## In4Pb3GeTe4 (Pm)
PET-OMAD-S (machine-learned potential) results
remark: doubtful: it includes the strain energy of another functional's geometry
energy of mixing from InGeTe and InPbTe in the R-3m structure: 4.067 meV/atom